compound, symmetry, system, method, Ta off-site displacement Δr [angstrom]
BN, "F-43m, #216", "Ta incorporated on the B sublattice, neutral, 2 unpaired electrons", r²SCAN, 0.01